First-principles data

compound; space group; system; observed; functional; remark; result
Ca₂AlGeAs; P-1; P(As) defect, 1 in 6; -; vdW-DF3-opt1; doubtful: it includes the strain energy of another functional's geometry; substitution energy -0.01 eV
Cd₄S₂SeTe; Amm2; neutral S(Te) defect, 32-atom cell; -; DFT (PBEsol); -; "computed widest gap near the Fermi level 0.339 eV; computed gap between filled and empty levels 0.339 eV"
CaBiS₂Br; C2/m; (100) surface, 13.2 Å film; -; r2SCAN meta-GGA; -; ionization energy 5.77 eV
GaAl₃P₃Sb; P3m1; Zn(Ga) defect, 1 in 4; -; r2SCAN meta-GGA; -; "lattice constant a 3.949 Å; lattice constant c 13.25 Å; mean distance from the doped site to its 4 nearest neighbours 2.390 Å; change in volume per atom -0.694 %"
CsKS; P4/nmm; (100) surface, 7.6 Å film; -; HSE06 hybrid DFT; -; computed smallest direct gap 2.261 eV
SrAg₅In; I-4m2; -; -; DFT (PBEsol); without LO-TO splitting; highest zone-center phonon 197 cm⁻¹
SrCo₄O₈; R-3m; -; -; PBEsol+DMFT; -; "largest lasting moment of a d shell in the paramagnet 0.657 μB; largest instantaneous moment of a d shell 1.420 μB"
CsHO; Pnma; (110) surface, 9.2 Å film; -; r²SCAN+rVV10; -; ionization energy 3.98 eV
NaN₃ (sodium azide); R-3m; neutral v(Na) defect, 32-atom cell, N-rich; -; DFT (PBEsol); -; formation energy 3.31 eV
PdAu₂Al₆; C2/m; neutral v(Al) defect (next to 6 Al, 2 Au and 2 Pd), 45-atom cell, from the pure elements; -; GAM; doubtful: it includes the strain energy of another functional's geometry; formation energy 0.94 eV
YMn₂Ge₂; I4/mmm; (100) surface, 7.8 Å film; -; r2SCAN meta-GGA; doubtful; work function 4.32 eV
La₅Se₄S; I4/mmm; (110) surface, 12.0 Å film; -; HSE06 hybrid DFT; -; computed band gap 0.00 eV
L21 NbCo₂Al; -; Zr(Nb) defect, 1 in 8; -; MACE-MPA-0 (machine-learned potential); -; substitution energy -0.57 eV
WMo3S3Se5; Pm; Cl substituting for S (site 1 of 3), 1 in 6; -; rVV10; -; substitution energy 0.99 eV
CaB2H8; P42/m; neutral Li interstitial, 44-atom cell; -; DFT-LDA; -; "computed widest gap near the Fermi level 4.461 eV; computed gap between filled and empty levels 0.000 eV"
RuCuAl₃; I4mm; (110) surface, 6.6 Å film; -; PET-OMat-S (machine-learned potential); -; surface energy 1.25 J/m²
Ba₃SrFe₂O₉; P-3m1; neutral v(Fe) defect, 45-atom cell; -; r²SCAN+rVV10; not the ground state; "net spin moment of the cell 20 μB; largest spin moment on one atom 2.414 μB"
BaFeSi3; I4mm; (100) surface, 10.6 Å film; -; HSE06 hybrid DFT; doubtful: it includes the strain energy of another functional's geometry; surface energy -0.32 J/m²
MgLaCu; P-62m; -; -; DFT-LDA; -; density of states within about 0.2 eV of the Fermi level 0.929 states/eV per atom
6H-silicon carbide; P6₃mc; Se(Si) defect (site 3 of 3), 1 in 24; undoped SiC (6H, P63mc): band gap 2.86 eV (300 K); r2SCAN meta-GGA; -; "computed widest gap near the Fermi level 0.719 eV; computed gap between filled and empty levels 0.000 eV"
SrCo₂GeN; Cmcm; -; -; DFT (PBEsol); -; volume 14.0 Å³ per atom
Ge2Si; P21; neutral Li interstitial, 24-atom cell, Si-rich; -; MS2; doubtful: it includes the strain energy of another functional's geometry; formation energy 0.69 eV
nevskite (bismuth monoselenide); -; Ta(Bi) defect (site 1 of 3), 1 in 18; -; DFT-LDA; doubtful: it includes the strain energy of another functional's geometry; substitution energy 0.92 eV
AuCu₂Zn; Pmmm; (110) surface, 13.1 Å film; -; r²SCAN+SOC; -; density of states within about 0.2 eV of the Fermi level 0.283 states/eV per atom
ScZr₂Au₆; C2/m; (010) surface, 15.3 Å film; -; HSE06 hybrid DFT; -; work function 4.51 eV
Y₄N₂Te₃; C2/m; -; -; HSE06 hybrid DFT; -; computed smallest direct gap 1.895 eV
Zr₅AlSn₃; P6₃/mcm; neutral v(Sn) defect, 36-atom cell, from the pure elements; -; PET-OMAD-S (machine-learned potential); -; formation energy 3.71 eV
ScFe6Sn6; P6/mmm; Ga substituting for Sn (site 3 of 3), 1 in 18; -; DFT (PBEsol); -; "lattice constant a 5.261 Å; lattice constant c 8.735 Å; mean distance from the doped site to its 8 nearest neighbours 2.724 Å; change in volume per atom -0.894 %"
Ag₃PSe₄; P-43n; -; -; optB88-vdW; -; computed gap between filled and empty levels 0.000 eV
HfSnSe2Te2; P-3m1; Ta substituting for Hf, 1 in 4; -; r²SCAN+D3(BJ); -; "lattice constant a 3.857 Å; lattice constant c 12.96 Å; mean distance from the doped site to its 6 nearest neighbours 2.815 Å; change in volume per atom -1.964 %"
AgBSe₂; -; neutral v(Se) defect (4-fold site) in a sheet, 32-atom cell; -; r2SCAN meta-GGA; doubtful; electron affinity 4.26 eV
Nb2CoIrPb2; P-4m2; -; -; MS2; -; volume 19.2 Å³ per atom